Simulation summary

At the DFT-r2SCAN level, V4MnS8 in P63/mmc, #194 shows a mean Bader charge (Mn) of 1.30 e, a mean Bader charge (V) of 1.47 e and a mean Bader charge (S) of -0.90 e.